DFT (r2SCAN) gives the (0001) face of Sr₃MnN₃ (space group P6₃/m) a surface energy of 0.7 J/m2. r2SCAN+rVV10 gives the (011) face of sodium sulfocyanate (space group Pnma) a surface energy of 0.2 J/m2. DFT (r2SCAN) gives the (100) face of ordered Zr₀.₇₅Ti₀.₂₅N (space group Pm3̄m) a surface energy of 1.5 J/m2. DFT (r2SCAN) gives the (112) face of HfCuSiAs (space group P4/nmm) a surface energy of 1.4 J/m2. DFT (r2SCAN) gives the (131) face of Ta₃SiC (space group Cmcm) a surface energy of 2.5 J/m2. DFT (r2SCAN) predicts that the (211) face of Nb₄W₅ (space group I4/mmm) has a surface energy of 3.2 J/m2. r2SCAN+rVV10 gives the (310) surface of Ca4As2S (space group Fd-3m) a surface energy of 0.8 J/m2. r2SCAN+rVV10 predicts that the (010) face of chalcostibite copper antimony disulphide (space group Pnma) has a surface energy of 0.4 J/m2. r2SCAN+rVV10 predicts that the (021) face of Gd₇Pt₂Te₂ (space group Imm2) has a surface energy of 1.0 J/m2. r2SCAN+rVV10 gives the (110) surface of zinc-blende GaSb (space group F-43m) a surface energy of 0.7 J/m2. r2SCAN+rVV10 gives the (101) surface of Zn2TiON2 (space group Cmc21) a surface energy of 1.8 J/m2. DFT (r2SCAN) predicts that the (021) face of tetraboron carbide (space group Cm) (remark: may be polar) has a surface energy of 3.4 J/m2. r2SCAN+rVV10 predicts that the (112) face of ThMoSi₂ (space group Pnma) has a surface energy of 1.8 J/m2. r2SCAN+rVV10 predicts that the (100) surface of LiSc3O4 (space group I4/mmm) has a surface energy of 1.4 J/m2. r2SCAN+rVV10 gives the (112̄0) face of MgCdSeS (space group P3m1) a surface energy of 0.5 J/m2. DFT (r2SCAN) predicts that the (010) face of Sr₂BiVO₆ (space group Cmc2₁) has a surface energy of 0.6 J/m2. r2SCAN+rVV10 predicts that the (101̄7) face of NaBiTe₂ (space group R3̄m) has a surface energy of 0.4 J/m2. DFT (r2SCAN) gives the (10-10) surface of Lu3Tl (space group P63/mmc) a surface energy of 1.0 J/m2. DFT (r2SCAN) gives the (102) face of chalcopyrite MgSnSb₂ a surface energy of 0.5 J/m2. DFT (r2SCAN) gives the (001) face of Hf₃AlC (space group Cmcm) a surface energy of 2.1 J/m2. DFT (r2SCAN) gives the (150) face of YNiGa₄ (space group Cmcm) (no spin) a surface energy of 1.2 J/m2. DFT-PBEsol gives the (001) face of Sr₂₃BeHf₄O₃₂ (space group Cm) a surface energy of 0.7 J/m2. DFT (r2SCAN) gives the (112̄3) face of CaAcIn (space group P6₃/mmc) a surface energy of 0.9 J/m2. r2SCAN+rVV10 gives the (013) face of ordered Sb₂Se₁.₅S₁.₅ (space group Pmc2₁) a surface energy of 0.3 J/m2. DFT (r2SCAN) predicts that the (110) face of SrYF₅ (space group C2/c) has a surface energy of 0.6 J/m2. DFT (r2SCAN) predicts that the (110) surface of AgGaTe2 (space group I-42d) has a surface energy of 0.3 J/m2. DFT (r2SCAN) predicts that the (301) face of Ba₆Al₂O₈(O₂) (space group I4/m) has a surface energy of 0.6 J/m2. DFT (r2SCAN) gives the (121) face of FeCo₄ (space group I4/m) a surface energy of 2.5 J/m2. DFT (r2SCAN) predicts that the (211) surface of Zr4Re2N (space group Fd-3m) has a surface energy of 2.3 J/m2. DFT (r2SCAN) gives the (101) face of MnNiAl₂ (space group P4/mmm) a surface energy of 1.9 J/m2. DFT (r2SCAN) gives the (102̄) face of CdGaF₅ (space group C2/c) a surface energy of 0.5 J/m2. DFT (r2SCAN) gives the (001) face of Zr₂Cr₄Si₅ (space group Ibam) (no spin) a surface energy of 2.1 J/m2.